{"formula": "InGaZnO4 (R3m) with Zr on 4% of the Ga sites (4.9×10²⁰ cm⁻³)", "case": "crystal with Ga and Zn in separate layers, periodic array of neutral dopants, at the undoped r2SCAN lattice, no spin-orbit coupling", "xc": "TASK on r²SCAN geometries", "remark": "not checked against measurements", "EF − EC (undoped host with the same number of electrons in jellium) [eV]": 0.718}
{"formula": "SnO2 (P42/mnm) with Nb on 4.17% of the Sn sites (1.1×10²¹ cm⁻³)", "case": "periodic array of neutral dopants, at the undoped r2SCAN lattice, no spin-orbit coupling", "xc": "r2SCAN meta-GGA", "remark": "not checked against measurements; dopant states pin the Fermi level, so the carrier count is an estimate", "rigid-band EF − E_CBM of the pure host at equal electron concentration [eV]": 0.664, "N(EF) of the undoped host with rigid bands filled to the same electron concentration [per eV per cm³]": 8.9e+20}